Calculations on Sc3O4Br (#63) with r²SCAN yield an energy of formation of -3.5 eV/atom.